A neutral Rb vacancy in RbAuSe (Cmcm) (under +1.6% of biaxial strain in the (100) plane, 24-atom cell) was studied in SCAN (remark: doubtful: the moment doesn't fit the electron count, so bands are partly filled on this k-mesh), where its net spin moment of the cell equals 0.780 μB and its largest spin moment on one atom equals 0.070 μB.
Neutral V_Ba in Ba2PbSnO6 (C2/m, #12) (30-atom cell) was studied in r2SCAN, where its net spin moment of the cell equals 2 μB and its largest spin moment on one atom equals 0.168 μB.
Neutral F_i in α-AlF3 (32-atom cell) was studied in mBJ, where its net spin moment of the cell equals 1 μB and its largest spin moment on one atom equals 0.876 μB.
Within PBE+D3(BJ), As substituting for S (next to 3 Sn) in HfSn2S6 (C2/m) (1 in 18) (remark: doubtful) is found to have a net spin moment of the cell of 0.093 μB and a largest spin moment on one atom of 0.017 μB.
Within revPBE+D3(BJ), Sb_Si in ordered Ge1.5Si1.5N4 (P-6, #174) (1 in 6) (remark: doubtful: the moment doesn't fit the electron count, so bands are partly filled on this k-mesh) is found to have a net spin moment of the cell of 0.500 μB and a largest spin moment on one atom of 0.164 μB.
Within PBE+D3(BJ), neutral H_i in ordered W0.5Mo0.5Se2 (P-6m2, #187) (24-atom cell) (remark: doubtful) is found to have a net spin moment of the cell of 0.107 μB and a largest spin moment on one atom of 0.023 μB.
Within PBEsol, neutral V_P in Al3PAs2 (Cc, #9) (36-atom cell) (remark: doubtful: the moment doesn't fit the electron count, so bands are partly filled on this k-mesh) is found to have a net spin moment of the cell of 0.661 μB and a largest spin moment on one atom of 0.028 μB.
Within LDA, neutral V_Si in ZrBeSi (P63/mmc, #194) (24-atom cell) (remark: doubtful) is found to have a net spin moment of the cell of 0.376 μB and a largest spin moment on one atom of 0.017 μB.
Within PBE, Ge_As in CaAs2O6 (P-31m, #162) (1 in 6) is found to have a net spin moment of the cell of 1 μB and a largest spin moment on one atom of 0.084 μB.
Within PBE+D3(BJ), neutral N_i in SrGe2 (P-3m1, #164) (27-atom cell) (remark: doubtful) is found to have a net spin moment of the cell of 0.268 μB and a largest spin moment on one atom of 0.068 μB.
Within PBE, In substituting for Sn in CaSnF6 (R-3) (1 in 4) is found to have a net spin moment of the cell of 1 μB and a largest spin moment on one atom of 0.126 μB.
Si substituting for P in cristobalite-type BPO4 (I-4) (1 in 5) was studied in PBEsol, where its net spin moment of the cell equals 1 μB and its largest spin moment on one atom equals 0.166 μB.
Within r²SCAN+rVV10, I_S in ordered AlSe0.5S0.5 (P-6m2, #187) (1 in 18) is found to have a net spin moment of the cell of 1 μB and a largest spin moment on one atom of 0.014 μB.
Within r2SCAN, Cd_Ag in Cs2YAgF6 (Fm-3m, #225) (1 in 4) is found to have a net spin moment of the cell of 1 μB and a largest spin moment on one atom of 0.226 μB.
Within PBE, a neutral H interstitial in K2PtF6 (P-3) (27-atom cell) is found to have a net spin moment of the cell of 1 μB and a largest spin moment on one atom of 0.657 μB.
Neutral V_As (site 2 of 7) in Ga5Al2As7 (Cm, #8) (42-atom cell) was studied in r2SCAN (remark: doubtful), where its net spin moment of the cell equals 0.333 μB and its largest spin moment on one atom equals 0.038 μB.
Within r²SCAN+D3(BJ)-ATM, W_Nb in MgTaNbO6 (P-421m, #113) (1 in 4) is found to have a net spin moment of the cell of 1 μB.
Mn_Cd (next to 3 S and 1 Te) in ordered CdS0.5Te0.5 (P3m1, #156) (under +3% of biaxial strain in the (0001) plane (on the ordered crystal's own axes), 1 in 18) was studied in PBEsol, where its net spin moment of the cell equals 5 μB and its largest spin moment on one atom equals 4.153 μB.
A neutral C vacancy in Sc2CSe (R3m) (28-atom cell) was studied in PBE, where its net spin moment of the cell equals 2 μB and its largest spin moment on one atom equals 0.290 μB.
Within HSE06, a neutral Si vacancy (next to 3 Ge and 1 Si) in GeSi3 (P3m1) (36-atom cell) is found to have a net spin moment of the cell of 0.000 μB and a largest spin moment on one atom of 0.000 μB.
Sb_Te (site 2 of 2) in InGa3Te2S2 (P3m1, #156) (1 in 8) was studied in PBE+D3(BJ) (remark: doubtful: the moment doesn't fit the electron count, so bands are partly filled on this k-mesh), where its net spin moment of the cell equals 0.556 μB and its largest spin moment on one atom equals 0.099 μB.
Within RPBE, W_Nb in KLi4NbO5 (P-1, #2) (1 in 4) is found to have a net spin moment of the cell of 1 μB and a largest spin moment on one atom of 0.676 μB.
Ge_P (site 1 of 2) in LaYP2O8 (I-4m2, #119) (25% Ge) was studied in LDA, where its net spin moment of the cell equals 0.992 μB and its largest spin moment on one atom equals 0.138 μB.
Within PBE+D3, a neutral Mg vacancy (site 1 of 2) in Mg2SnGeO6 (R3) (40-atom cell) is found to have a net spin moment of the cell of 2 μB and a largest spin moment on one atom of 0.332 μB.
Within PBE+D3, C substituting for N (site 3 of 3) in BaSi6N8 (Imm2) (1 in 16) is found to have a net spin moment of the cell of 1 μB and a largest spin moment on one atom of 0.779 μB.
Within PBE, Si_Ga in GaP (P3m1, #156) (under +0.75% of biaxial strain in the (0001) plane, 1 in 18) (remark: doubtful: the moment doesn't fit the electron count, so bands are partly filled on this k-mesh) is found to have a net spin moment of the cell of 0.710 μB and a largest spin moment on one atom of 0.029 μB.
Within optB88-vdW, Pd_Ru in RuGe (Pm-3m, #221) (1 in 16) is found to have a net spin moment of the cell of 0.001 μB and a largest spin moment on one atom of 0.000 μB.
Within PBEsol, N_O (4-fold site) in Mn2V2O7 (C2/m, #12) (1 in 21) is found to have a net spin moment of the cell of 29 μB and a largest spin moment on one atom of 3.620 μB.
P substituting for Te (next to 2 Bi and 1 Sb) in a sheet of BiSbSTe2 (12.5% P) was studied in LAK, where its net spin moment of the cell equals 1 μB and its largest spin moment on one atom equals 0.095 μB.
Within r2SCAN, a vanadium-on-zirconium substitution in HfZrSiGeO8 (I-4, #82) (1 in 4) is found to have a net spin moment of the cell of 1 μB and a largest spin moment on one atom of 0.958 μB.
Within LDA, neutral V_C (next to 4 Ge) in ordered Ge0.5Si0.5C (P3m1, #156) (under -1% of biaxial strain in the (0001) plane, 32-atom cell) (remark: doubtful) is found to have a net spin moment of the cell of 0.386 μB and a largest spin moment on one atom of 0.058 μB.
Neutral Ti_Ba in Ba2SnTiO6 (Amm2, #38) (30-atom cell) was studied in PBEsol (remark: doubtful: the moment doesn't fit the electron count, so bands are partly filled on this k-mesh), where its net spin moment of the cell equals 1.5 μB and its largest spin moment on one atom equals 0.612 μB.